{"compound": "CsCuHfS3", "space_group": "Cmcm, #63", "method": "r²SCAN", "hole effective mass along [100] [m_e]": 0.34, "c-axis hole mass mh,c [m_e]": 0.87, "hole effective mass along b [m_e]": 36}